| Compound | Space group | System | Theory | Remark | Result | experiment |
|---|---|---|---|---|---|---|
| Mg2Pb3S4Se | R3m | - | PET-OMAD-S (machine-learned potential) | - | lowest optical phonon at the zone centre (negative if imaginary) -25.92 cm⁻¹ | - |
| Bi2STeBr2 | P3m1 | - | r2SCAN+D3(BJ) | - | lowest optical phonon at the zone centre (negative if imaginary) 18.09 cm⁻¹ | - |
| Sr2Ag2HfSe5 | C2/m, No. 12 | - | r²SCAN | - | lowest optical phonon at the zone centre (negative if imaginary) 18.91 cm⁻¹ | - |
| Al2B3N5 | I-4m2, No. 119 | - | r²SCAN | - | lowest optical phonon at the zone centre (negative if imaginary) 223.7 cm⁻¹; mean electronic relative permittivity 4.510; long-wavelength refractive index (mean over directions) 2.124; birefringence (extraordinary less ordinary index) -0.017 | - |
| Nb2C (diniobium carbide) | P-3m1, No. 164 | (10-10) in-plane biaxial strain of +2.4% | SevenNet-0 (machine-learned potential) | - | lowest optical phonon at the zone centre (negative if imaginary) 164.8 cm⁻¹ | - |
| Al4Sb3Se | Pmm2 | - | PBEsol | - | lowest optical phonon at the zone centre (negative if imaginary) 32.94 cm⁻¹ | - |
| CaZnSi2N4 | I-4, No. 82 | - | r2SCAN+D4 | - | lowest optical phonon at the zone centre (negative if imaginary) 175.1 cm⁻¹; mean electronic relative permittivity 4.941; long-wavelength refractive index (mean over directions) 2.223; birefringence (extraordinary less ordinary index) -0.051 | - |
| MgAgScTe3 | Cm | - | HSE03 | - | lowest optical phonon at the zone centre (negative if imaginary) 31.84 cm⁻¹ | - |
| In6N3PAs2 | P31m | at 4 GPa | PET-MAD-S 1.6 (machine-learned potential) | - | lowest optical phonon at the zone centre (negative if imaginary) 62.09 cm⁻¹ | - |
| beta-Sn | I41/amd | -2.4% uniaxial strain along [100] | r²SCAN | - | lowest optical phonon at the zone centre (negative if imaginary) 45.40 cm⁻¹; electron-phonon coupling constant λ 0.826; electrons' mean free path at 300 K 8.467 nm | unstrained Sn (I41/amd): electron–phonon coupling constant = 0.69 (by McMillan's formula, from measured Tc with mu*=0.1 and mean phonon frequency 110 K) |
| NaSnAlF6 | P1, No. 1 | - | PET-MAD-S 1.6+D3(BJ) (machine-learned potential) | doubtful: it relaxed to a cell whose proportions differ from the given one's by over 8% | lowest optical phonon at the zone centre (negative if imaginary) 45.17 cm⁻¹ | - |
| Rb2NaInF6 | I4/m | - | PBEsol | - | lowest optical phonon at the zone centre (negative if imaginary) 18.05 cm⁻¹; mean electronic relative permittivity 2.192; long-wavelength refractive index (mean over directions) 1.480; birefringence (extraordinary less ordinary index) 0.001 | - |
| cubic mercury telluride | F-43m, No. 216 | (110) in-plane biaxial strain of +1% | PBEsol | - | lowest optical phonon at the zone centre (negative if imaginary) 105.0 cm⁻¹ | - |
| W3VSe4Te4 | Pmm2, No. 25 | - | r2SCAN+rVV10 | - | lowest optical phonon at the zone centre (negative if imaginary) 20.88 cm⁻¹ | - |
| CdHg4Te5 | I-4, No. 82 | - | PET-OMAD-S (machine-learned potential) | - | lowest optical phonon at the zone centre (negative if imaginary) 12.54 cm⁻¹ | - |
| Hg3ZnTe4 | R3m | - | PBEsol | - | lowest optical phonon at the zone centre (negative if imaginary) 19.14 cm⁻¹ | - |